Computed values

Within LDA, cubic niobium carbide(001) surface (4.5 Å thick film) is found to have a density of states within about 0.2 eV of the Fermi energy of 0.355 states/eV per atom.